Relaxed structures from a DFT study of these cases:
- Sn on Ga's site with added H near the interface of amorphous HfO2 on amorphous InGaZnO4
- Sn on Ga's site near the interface of amorphous HfO2 on amorphous InGaZnO4

They can include metastable forms and reference structures, such as a clean host or a free molecule. Learned potentials proposed many of the starting structures, and made any amorphous part.

A periodic cell (Ga19HHf40In20O160SnZn20), relaxed in r2SCAN:
261
Lattice="11 0 0 0 11 0 0 0 26.3517" pbc="T T T"
O 7.925 1.043 0.043
O 6.077 8.393 0.079
In 1.751 9.32 0.212
O 4.379 5.71 0.433
O 5.225 0.074 0.456
Ga 0.856 4.337 0.713
O 3.451 8.263 0.666
O 10.366 5.577 0.832
In 9.58 2.124 0.914
Zn 5.259 2.011 1.006
O 0.234 7.944 1.108
O 7.64 9.756 1.517
Zn 6.992 7.479 1.562
O 7.188 5.406 1.675
In 4.862 9.549 1.803
In 9.713 9.552 1.837
O 0.768 10.271 1.829
In 1.897 1.02 1.913
Zn 7.297 0.578 2.048
O 0.756 2.819 1.968
O 1.84 5.358 1.974
O 3.675 2.12 2.186
Ga 9.005 5.478 2.189
In 3.645 6.581 2.213
O 6.668 2.394 2.344
O 8.799 7.427 2.267
Ga 0.662 6.764 2.47
O 9.303 0.783 2.605
O 9.233 3.629 2.623
Zn 2.947 3.755 2.829
O 5.376 7.72 2.759
O 3.222 10.414 2.826
Zn 6.226 4.173 2.892
O 2.002 7.804 3.127
O 5.85 10.837 3.341
O 4.527 4.824 3.415
O 10.463 5.899 3.605
Ga 1.635 9.59 3.563
Zn 4.242 0.91 3.712
In 0.102 3.82 3.787
Zn 8.164 2.411 3.869
O 10.352 9.234 3.896
O 1.244 0.561 4.08
O 2.002 3.941 4.526
O 7.679 5.914 4.52
In 9.118 7.556 4.475
In 10.195 0.317 4.558
In 5.797 7.114 4.715
Ga 6.836 10.321 4.771
O 3.675 6.727 4.888
O 7.29 8.595 4.935
O 6.749 3.197 5.027
O 10.151 2.546 5.113
O 8.157 0.623 5.153
O 3.724 1.705 5.38
O 2.065 9.353 5.437
In 3.68 4.699 5.489
Ga 7.261 4.73 5.879
In 2.027 0.559 6.082
Zn 5.415 2.097 6.083
Ga 2.995 7.898 6.083
O 5.936 0.039 6.224
O 5.637 5.531 6.267
O 9.932 7.43 6.418
O 10.967 10.695 6.436
O 4.749 8.399 6.639
Zn 0.401 8.736 6.658
Ga 10.591 2.911 6.872
Ga 7.709 0.856 7.025
O 0.098 4.642 7.146
O 8.335 4.747 7.373
Ga 9.774 5.931 7.427
O 1.837 7.276 7.353
Ga 4.887 10.069 7.402
O 3.31 4.301 7.494
O 0.977 1.841 7.568
Zn 5.598 6.913 7.643
O 9.162 2.048 7.711
O 6.462 2.118 7.721
O 3.174 10.701 7.71
O 8.479 10.407 7.844
Zn 1.735 5.412 7.939
In 10.346 0.242 8.401
O 7.193 7.162 8.645
O 0.649 9.437 8.679
O 5.852 10.318 8.897
Zn 2.075 2.223 9.049
In 7.799 3.283 8.957
O 4.506 6.331 9.101
Ga 4.221 4.409 9.186
O 10.353 6.358 9.156
In 7.586 9.105 9.159
Ga 2.39 9.953 9.244
Zn 5.486 1.217 9.43
O 3.937 2.564 9.53
Ga 10.956 8.062 9.717
O 2.406 5.202 9.942
O 6.091 4.409 9.974
O 3.65 8.836 9.983
Ga 3.129 7.002 10.236
O 1.971 0.387 10.264
O 9.806 0.804 10.299
O 9.343 8.664 10.293
O 7.07 1.856 10.408
In 6.306 6.533 10.503
O 9.057 3.839 10.562
Ga 9.649 5.569 10.679
O 1.324 2.703 10.849
O 1.402 7.683 10.785
O 6.518 8.692 11.036
O 4.817 0.434 11.13
Ga 4.879 9.623 11.243
Zn 0.399 0.887 11.325
In 3.312 1.736 11.529
Ga 1.705 4.348 11.535
In 8.117 0.497 11.626
O 8.2 6.292 11.557
Zn 6.739 3.295 11.707
O 4.373 6.606 11.702
O 0.037 5.195 11.853
O 3.474 3.849 12.116
In 8.722 8.294 12.338
In 9.789 3.257 12.521
O 9.512 10.183 12.502
H 3.01 6.936 12.695
Sn 1.192 8.818 12.705
Ga 4.487 5.164 12.831
O 4.23 9.249 12.95
O 7.991 2.193 12.963
O 10.906 1.612 13.113
O 6.203 4.52 13.114
O 10.616 7.564 13.242
O 6.803 10.788 13.22
O 2.257 6.965 13.33
O 2.752 1.092 13.42
O 1.252 4.008 13.604
Zn 7.717 5.856 13.679
O 7.387 7.726 13.759
Zn 5.983 8.988 13.836
O 9.456 4.729 13.966
Zn 10.263 10.858 14.035
Hf 0.293 5.83 14.071
Zn 3.399 10.42 14.23
Hf 1.476 2.215 14.473
O 4.317 5.67 14.643
Hf 7.181 1.079 14.702
O 1.944 8.94 14.885
O 5.532 2.392 15.157
Hf 3.21 7.401 15.339
O 8.784 0.025 15.354
O 0.543 0.315 15.449
Hf 5.64 4.369 15.445
O 4.931 8.449 15.51
O 7.353 5.277 15.609
O 8.406 2.536 15.737
O 1.719 5.952 15.679
O 10.27 6.103 15.85
O 2.85 2.744 15.915
O 0.109 2.798 15.94
O 5.951 10.977 15.94
O 3.189 10.922 16.116
Hf 9.181 4.388 16.153
Hf 9.871 1.251 16.536
Hf 4.465 1.356 16.637
Hf 1.319 9.836 16.729
O 7.598 7.918 16.956
O 10.863 8.324 17.141
Hf 6.059 9.219 17.089
O 2.516 7.942 17.216
O 5.392 4.453 17.377
Hf 0.661 6.479 17.368
Hf 1.726 3.357 17.545
O 10.89 4.413 17.623
O 10.334 10.67 17.77
O 8.322 4.718 17.937
O 5.874 1.631 18.099
O 5.2 7.601 18.081
Hf 9.072 8.765 18.144
Hf 6.802 6.209 18.192
O 9.277 2.008 18.318
O 3.45 2.347 18.344
O 7.607 10.188 18.353
O 2.15 10.343 18.432
O 2.115 5.201 18.508
O 4.939 10.148 18.609
O 0.964 2.007 18.738
Hf 3.544 8.609 19.064
Hf 5.246 3.344 19.202
Hf 9.824 3.799 19.27
O 10.61 6.247 19.292
O 8.162 7.259 19.291
Hf 9.843 0.471 19.661
O 5.842 5.393 19.744
O 1.691 7.848 19.738
Hf 6.313 0.368 19.755
Hf 2.587 0.891 19.763
O 10.031 9.184 19.924
O 6.85 2.605 20.236
Hf 1.393 5.842 20.337
O 4.582 1.348 20.44
O 8.627 4.795 20.486
O 0.594 0.262 20.697
O 0.405 4.123 20.703
O 4.275 7.688 20.715
O 2.997 10 20.678
O 8.171 0.142 20.754
O 9.734 2.249 20.767
O 4.158 3.906 20.808
Hf 9.287 6.651 20.937
Hf 0.823 9.188 21.083
O 2.295 2.099 21.423
O 6.029 10.001 21.476
Hf 4.68 5.791 21.598
Hf 7.586 3.629 21.805
O 0.162 7.079 21.752
Hf 0.402 2.337 21.902
O 7.991 7.846 21.888
O 2.549 5.969 21.966
Hf 4.157 2.399 22.346
O 6.514 5.265 22.296
Hf 4.213 9.273 22.292
Hf 7.94 9.81 22.343
O 10.134 9.599 22.544
O 2.112 8.715 22.633
O 8.936 5.564 22.835
O 4.045 0.276 22.862
O 6.202 2.489 22.914
O 5.115 7.427 23.12
O 4.166 4.338 23.223
O 8.789 2.884 23.268
Hf 1.543 6.978 23.443
O 0.618 0.869 23.455
O 0.458 3.466 23.548
Hf 7.256 6.759 23.578
O 8.543 0.151 23.956
O 7.286 8.812 24.08
O 3.293 2.171 24.323
Hf 9.704 4.437 24.38
Hf 10.416 10.447 24.365
O 3.988 9.3 24.527
O 6.148 0.334 24.563
Hf 7.368 1.992 24.57
O 0.095 6.048 24.579
O 2.951 6.351 24.7
Hf 4.153 0.278 24.882
O 5.907 5.859 24.896
O 0.62 8.65 24.876
Hf 1.225 2.069 25.015
Hf 3.994 4.348 25.187
O 8.508 6.384 25.226
Hf 4.581 7.42 25.319
O 8.224 3.631 25.594
O 5.563 3.081 25.762
Hf 7.272 10.026 25.774
O 10.832 0.787 25.927
O 10.735 3.311 25.921
Hf 10.168 7.298 25.853
O 9.312 9.272 25.884
O 2.251 3.706 26.02
O 2.407 0.402 26.112
Zn 6.798 4.786 26.25

A periodic cell (Ga19HHf40In20O160SnZn20), relaxed in r2SCAN:
261
Lattice="11 0 0 0 11 0 0 0 26.3517" pbc="T T T"
O 7.923 1.044 0.043
O 6.077 8.396 0.077
In 1.753 9.323 0.207
O 4.384 5.711 0.434
O 5.226 0.077 0.454
Ga 0.861 4.338 0.712
O 3.452 8.266 0.667
O 10.374 5.583 0.842
In 9.582 2.126 0.909
Zn 5.262 2.013 1.001
O 0.235 7.951 1.107
O 7.646 9.754 1.515
Zn 7.002 7.488 1.557
O 7.196 5.411 1.673
In 4.865 9.551 1.8
In 9.719 9.558 1.838
O 0.776 10.275 1.83
In 1.906 1.024 1.908
Zn 7.3 0.578 2.039
O 0.763 2.821 1.968
O 1.846 5.359 1.973
O 3.683 2.124 2.188
Ga 9.01 5.48 2.197
In 3.65 6.585 2.211
O 6.671 2.396 2.344
O 8.806 7.43 2.272
Ga 0.666 6.765 2.464
O 9.307 0.786 2.603
O 9.238 3.63 2.627
Zn 2.954 3.76 2.827
O 5.384 7.722 2.753
O 3.229 10.419 2.827
Zn 6.229 4.176 2.876
O 2.004 7.806 3.127
O 5.859 10.839 3.338
O 4.537 4.824 3.413
O 10.472 5.901 3.609
Ga 1.643 9.594 3.557
Zn 4.253 0.914 3.713
In 0.111 3.821 3.786
Zn 8.163 2.414 3.861
O 10.361 9.242 3.901
O 1.252 0.569 4.081
O 2.013 3.942 4.527
O 7.699 5.911 4.527
In 9.13 7.56 4.477
In 10.207 0.326 4.56
In 5.814 7.108 4.702
Ga 6.852 10.326 4.765
O 3.689 6.726 4.878
O 7.301 8.598 4.932
O 6.763 3.193 5.038
O 8.172 0.632 5.149
O 10.173 2.553 5.125
O 3.738 1.707 5.386
O 2.078 9.361 5.43
In 3.692 4.7 5.487
Ga 7.277 4.726 5.888
In 2.034 0.572 6.08
Zn 5.426 2.109 6.096
Ga 3.009 7.901 6.067
O 5.951 0.056 6.211
O 5.652 5.535 6.261
O 9.945 7.436 6.42
O 10.979 10.695 6.446
O 4.761 8.409 6.617
Zn 0.421 8.738 6.633
Ga 10.618 2.927 6.88
Ga 7.726 0.882 7.016
O 0.127 4.652 7.178
O 1.839 7.282 7.329
O 8.352 4.74 7.384
Ga 9.783 5.93 7.421
Ga 4.892 10.083 7.368
O 3.329 4.291 7.494
O 0.997 1.848 7.575
Zn 5.645 6.938 7.617
O 6.484 2.127 7.735
O 9.185 2.064 7.72
O 3.179 10.699 7.702
O 8.479 10.429 7.841
Zn 1.78 5.433 7.952
In 10.352 0.256 8.403
O 7.231 7.196 8.624
O 0.674 9.44 8.701
O 5.814 10.32 8.887
In 7.845 3.273 9.002
Zn 2.097 2.258 9.052
O 4.551 6.338 9.055
Ga 4.272 4.418 9.17
O 10.316 6.371 9.155
In 7.566 9.146 9.16
Ga 2.41 9.989 9.247
Zn 5.491 1.221 9.428
O 3.962 2.583 9.553
Ga 10.878 8.095 9.65
O 6.15 4.409 9.95
O 2.495 5.203 9.971
O 3.564 8.823 10.075
O 1.972 0.422 10.25
O 9.785 0.795 10.297
Ga 3.259 6.966 10.291
O 9.321 8.709 10.296
O 7.064 1.869 10.434
In 6.383 6.534 10.484
O 9.183 3.793 10.619
Ga 9.694 5.536 10.704
O 1.325 7.498 10.724
O 1.338 2.725 10.851
O 6.525 8.735 11.024
O 4.807 0.432 11.123
H 0.924 6.657 11.159
Zn 0.389 0.905 11.306
Ga 4.875 9.622 11.279
In 3.32 1.751 11.545
O 8.248 6.29 11.541
In 8.081 0.474 11.639
Ga 1.746 4.336 11.587
Zn 6.657 3.287 11.739
O 4.553 6.627 11.651
O 0.234 5.483 11.755
O 3.49 3.875 12.195
In 8.757 8.291 12.363
O 9.484 10.197 12.515
In 9.733 3.185 12.621
Sn 1.309 8.755 12.836
Ga 4.44 5.281 12.858
O 7.925 2.173 12.983
O 4.223 9.264 12.977
O 10.895 1.555 13.11
O 6.168 4.542 13.12
O 6.775 10.772 13.242
O 10.595 7.612 13.301
O 2.75 1.085 13.423
O 2.175 6.874 13.416
O 1.13 3.955 13.53
Zn 7.724 5.844 13.65
O 7.371 7.707 13.728
O 9.472 4.772 13.9
Zn 5.967 8.95 13.852
Hf 0.384 5.875 14.077
Zn 10.249 10.82 14.056
Zn 3.447 10.436 14.278
Hf 1.458 2.187 14.477
Hf 7.162 1.056 14.721
O 4.342 5.671 14.684
O 1.928 8.966 14.904
O 5.526 2.382 15.156
Hf 3.165 7.34 15.288
O 8.773 0.02 15.378
Hf 5.681 4.361 15.421
O 0.534 0.33 15.45
O 4.885 8.438 15.511
O 7.384 5.284 15.591
O 8.407 2.551 15.715
O 1.761 5.848 15.768
O 10.312 6.112 15.842
O 2.831 2.749 15.897
O 0.079 2.824 15.913
O 5.918 10.966 15.946
Hf 9.212 4.411 16.132
O 3.168 10.943 16.138
Hf 9.861 1.27 16.535
Hf 4.454 1.371 16.639
Hf 1.296 9.835 16.747
O 7.573 7.914 16.951
O 10.838 8.328 17.148
Hf 6.021 9.198 17.081
O 2.476 7.941 17.203
O 5.43 4.447 17.364
Hf 0.672 6.494 17.397
Hf 1.735 3.391 17.532
O 10.899 4.419 17.627
O 10.327 10.681 17.768
O 8.344 4.729 17.918
O 5.868 1.627 18.097
O 5.18 7.586 18.084
Hf 9.047 8.769 18.14
Hf 6.796 6.2 18.179
O 9.267 2.015 18.317
O 3.452 2.367 18.335
O 7.584 10.187 18.352
O 2.132 10.337 18.443
O 2.126 5.202 18.546
O 4.92 10.136 18.611
O 0.971 2.023 18.714
Hf 3.524 8.598 19.057
Hf 5.246 3.347 19.195
Hf 9.823 3.807 19.264
O 10.607 6.234 19.301
O 8.159 7.256 19.282
Hf 6.299 0.357 19.747
Hf 9.828 0.473 19.658
O 5.84 5.391 19.739
O 1.673 7.841 19.736
Hf 2.577 0.899 19.753
O 10.019 9.187 19.919
O 6.841 2.603 20.233
O 4.569 1.346 20.432
Hf 1.388 5.834 20.357
O 8.617 4.796 20.481
O 0.582 0.271 20.69
O 0.395 4.12 20.716
O 4.259 7.685 20.713
O 2.981 9.999 20.677
O 8.158 0.142 20.751
O 9.724 2.251 20.763
O 4.158 3.906 20.806
Hf 9.281 6.652 20.932
Hf 0.815 9.191 21.077
O 2.288 2.099 21.418
O 6.02 9.996 21.474
Hf 4.677 5.79 21.595
Hf 7.582 3.625 21.797
O 0.154 7.082 21.759
Hf 0.392 2.331 21.898
O 7.984 7.847 21.884
O 2.548 5.971 21.979
Hf 4.152 2.398 22.34
O 6.512 5.265 22.292
Hf 4.202 9.273 22.284
Hf 7.932 9.811 22.34
O 10.128 9.604 22.54
O 2.102 8.719 22.632
O 8.934 5.566 22.835
O 4.041 0.276 22.858
O 6.198 2.487 22.912
O 5.111 7.428 23.118
O 4.165 4.337 23.221
O 8.784 2.883 23.265
Hf 1.538 6.984 23.448
O 0.618 0.866 23.454
O 0.452 3.461 23.549
Hf 7.255 6.759 23.574
O 8.539 0.15 23.956
O 7.285 8.811 24.079
O 3.291 2.17 24.32
Hf 9.703 4.435 24.374
Hf 10.413 10.447 24.361
O 3.981 9.3 24.526
O 6.146 0.333 24.56
Hf 7.363 1.994 24.567
O 0.092 6.047 24.582
O 2.948 6.355 24.705
Hf 4.152 0.278 24.877
O 5.905 5.859 24.892
O 0.618 8.649 24.875
Hf 1.224 2.071 25.012
Hf 3.996 4.35 25.184
O 8.505 6.384 25.228
Hf 4.58 7.422 25.316
O 8.226 3.63 25.593
O 5.566 3.082 25.759
Hf 7.274 10.027 25.77
O 10.83 0.789 25.925
O 10.737 3.316 25.923
Hf 10.165 7.298 25.855
O 9.312 9.272 25.883
O 2.254 3.705 26.019
O 2.408 0.403 26.112
Zn 6.805 4.795 26.245

A periodic cell (Ga19HHf40In20O160SnZn20), relaxed in r2SCAN:
261
Lattice="11 0 0 0 11 0 0 0 26.3517" pbc="T T T"
O 7.906 1.048 0.049
O 6.066 8.396 0.076
In 1.742 9.325 0.212
O 4.376 5.712 0.432
O 5.216 0.077 0.46
Ga 0.85 4.341 0.716
O 3.444 8.27 0.668
O 10.362 5.585 0.847
In 9.566 2.129 0.911
Zn 5.256 2.013 1.001
O 0.226 7.952 1.111
O 7.629 9.757 1.52
Zn 6.992 7.486 1.555
O 7.186 5.411 1.67
In 4.862 9.553 1.808
In 9.707 9.56 1.841
O 0.767 10.277 1.835
In 1.896 1.028 1.914
O 0.755 2.827 1.974
O 1.838 5.364 1.975
Zn 7.289 0.576 2.062
O 3.675 2.129 2.188
Ga 8.999 5.482 2.204
In 3.64 6.592 2.205
O 8.793 7.431 2.275
O 6.653 2.394 2.359
Ga 0.657 6.77 2.471
O 9.296 0.786 2.603
O 9.226 3.632 2.634
Zn 2.949 3.766 2.829
O 5.377 7.722 2.755
O 3.225 10.422 2.826
Zn 6.213 4.181 2.869
O 1.998 7.809 3.133
O 4.528 4.84 3.42
O 5.851 10.834 3.37
O 10.463 5.905 3.613
Ga 1.643 9.598 3.564
Zn 4.247 0.921 3.711
In 0.104 3.826 3.792
Zn 8.152 2.42 3.87
O 10.344 9.242 3.903
O 1.25 0.567 4.083
O 2.01 3.945 4.528
O 7.688 5.908 4.515
In 9.117 7.563 4.481
In 10.199 0.329 4.555
In 5.807 7.104 4.704
Ga 6.83 10.321 4.806
O 3.69 6.749 4.902
O 7.285 8.592 4.955
O 10.167 2.545 5.12
O 6.758 3.187 5.059
O 8.156 0.631 5.155
O 3.739 1.7 5.39
O 2.076 9.367 5.442
In 3.679 4.718 5.493
Ga 7.273 4.732 5.886
In 2.038 0.565 6.086
Zn 5.416 2.104 6.112
Ga 3.007 7.915 6.099
O 5.962 0.034 6.288
O 5.649 5.539 6.266
O 9.929 7.442 6.427
O 10.971 10.706 6.434
Zn 0.406 8.743 6.642
O 4.748 8.419 6.679
Ga 10.617 2.916 6.875
Ga 7.734 0.897 7.021
O 0.129 4.646 7.13
O 1.827 7.278 7.34
O 8.36 4.748 7.371
Ga 9.801 5.928 7.42
O 3.329 4.317 7.497
Ga 4.894 10.079 7.455
O 0.993 1.842 7.588
Zn 5.6 6.917 7.644
O 6.476 2.132 7.748
O 9.18 2.062 7.715
O 3.188 10.735 7.729
O 8.483 10.437 7.842
Zn 1.754 5.426 7.963
In 10.366 0.252 8.401
O 7.216 7.154 8.618
O 0.669 9.441 8.663
In 7.841 3.305 8.982
O 5.835 10.299 8.998
Zn 2.084 2.209 9.083
O 4.536 6.337 9.121
O 10.403 6.333 9.147
In 7.678 9.076 9.12
Ga 4.237 4.424 9.191
Ga 2.388 9.957 9.244
Zn 5.511 1.312 9.438
O 3.942 2.59 9.555
Ga 0.014 8.037 9.689
O 3.677 8.839 9.928
O 6.124 4.406 9.968
O 2.452 5.204 9.959
O 2.001 0.38 10.287
O 9.837 0.792 10.299
Ga 3.18 7.002 10.298
O 9.412 8.648 10.268
O 7.107 1.888 10.429
In 6.359 6.52 10.495
O 9.143 3.818 10.563
Ga 9.71 5.553 10.686
O 1.447 7.658 10.762
O 1.372 2.694 10.896
Ga 5.053 9.724 10.911
O 6.64 8.721 10.994
O 4.866 0.507 11.148
Zn 0.422 0.847 11.343
O 8.237 6.272 11.526
In 8.143 0.523 11.634
In 3.326 1.756 11.577
Ga 1.741 4.361 11.555
Zn 6.734 3.319 11.745
O 4.494 6.714 11.71
O 0.088 5.2 11.868
O 3.493 3.907 12.162
In 8.742 8.274 12.302
O 9.482 10.177 12.504
In 9.844 3.255 12.555
H 4.181 8.291 12.624
Sn 1.203 8.654 12.732
O 4.344 9.254 12.73
Ga 4.435 5.293 12.861
O 8.008 2.215 12.977
O 10.92 1.562 13.117
O 6.169 4.57 13.118
O 10.553 7.513 13.241
O 6.794 10.828 13.223
O 2.808 1.012 13.454
O 2.172 6.869 13.462
O 1.216 3.932 13.626
Zn 7.749 5.852 13.666
O 7.366 7.714 13.7
Zn 6.094 9.086 13.866
O 9.453 4.731 13.969
Zn 10.266 10.809 14.04
Hf 0.384 5.816 14.09
Zn 3.377 10.316 14.295
Hf 1.492 2.145 14.492
Hf 7.194 1.111 14.71
O 4.34 5.688 14.69
O 1.967 8.956 14.908
O 5.546 2.399 15.142
Hf 3.138 7.309 15.343
O 8.786 0.038 15.357
Hf 5.671 4.372 15.421
O 4.837 8.535 15.381
O 0.535 0.292 15.454
O 7.363 5.314 15.622
O 8.42 2.558 15.747
O 1.756 5.812 15.81
O 10.31 6.115 15.85
O 2.866 2.744 15.901
O 5.942 10.983 15.918
O 0.145 2.776 15.956
Hf 9.191 4.421 16.144
O 3.179 10.932 16.166
Hf 9.874 1.262 16.543
Hf 4.454 1.376 16.622
Hf 1.29 9.816 16.75
O 7.543 7.933 16.931
O 10.818 8.325 17.149
Hf 5.993 9.217 17.052
O 2.445 7.932 17.225
O 5.406 4.44 17.36
Hf 0.643 6.484 17.415
Hf 1.724 3.383 17.523
O 10.871 4.409 17.627
O 10.302 10.674 17.778
O 8.316 4.732 17.934
O 5.128 7.579 17.993
O 5.856 1.623 18.093
Hf 9.021 8.775 18.134
Hf 6.776 6.199 18.154
O 9.263 2.01 18.325
O 3.442 2.36 18.334
O 7.546 10.182 18.335
O 2.105 10.327 18.454
O 2.099 5.19 18.558
O 4.908 10.122 18.606
O 0.966 2.023 18.727
Hf 3.506 8.597 19.057
Hf 5.231 3.346 19.192
Hf 9.805 3.804 19.272
O 10.588 6.226 19.306
O 8.136 7.256 19.265
Hf 6.284 0.353 19.74
Hf 9.819 0.474 19.665
O 5.818 5.403 19.721
O 1.658 7.834 19.745
Hf 2.565 0.901 19.75
O 9.998 9.175 19.919
O 6.829 2.605 20.23
O 4.558 1.344 20.43
Hf 1.371 5.827 20.366
O 8.605 4.799 20.491
O 8.142 0.135 20.742
O 0.568 0.267 20.697
O 0.376 4.117 20.726
O 4.259 7.685 20.697
O 2.973 9.997 20.677
O 9.707 2.248 20.774
O 4.151 3.906 20.806
Hf 9.261 6.659 20.928
Hf 0.798 9.188 21.077
O 2.277 2.098 21.419
O 6.006 9.998 21.475
Hf 4.667 5.792 21.589
Hf 7.567 3.622 21.797
O 0.136 7.08 21.763
Hf 0.381 2.329 21.902
O 7.961 7.851 21.878
O 2.539 5.976 21.98
Hf 4.14 2.398 22.34
O 6.5 5.267 22.285
Hf 4.189 9.277 22.283
Hf 7.916 9.813 22.341
O 10.111 9.604 22.542
O 2.087 8.72 22.631
O 8.921 5.578 22.841
O 4.028 0.277 22.86
O 6.185 2.486 22.913
O 5.096 7.431 23.113
O 4.152 4.337 23.22
O 8.768 2.888 23.269
O 0.606 0.865 23.459
Hf 1.525 6.987 23.451
O 0.439 3.459 23.552
Hf 7.243 6.761 23.573
O 8.526 0.154 23.96
O 7.275 8.812 24.08
O 3.28 2.171 24.322
Hf 9.691 4.438 24.376
Hf 10.399 10.448 24.364
O 3.967 9.302 24.526
O 6.133 0.335 24.564
Hf 7.349 1.996 24.572
O 0.08 6.048 24.587
O 2.935 6.357 24.706
Hf 4.139 0.279 24.88
O 5.892 5.86 24.886
O 0.605 8.65 24.879
Hf 1.211 2.072 25.016
Hf 3.985 4.35 25.183
O 8.49 6.387 25.235
Hf 4.568 7.425 25.313
O 8.216 3.631 25.598
O 5.556 3.083 25.759
Hf 7.261 10.03 25.775
O 10.815 0.791 25.928
O 10.726 3.319 25.927
Hf 10.153 7.298 25.86
O 9.3 9.275 25.89
O 2.243 3.708 26.02
O 2.396 0.406 26.115
Zn 6.797 4.802 26.24
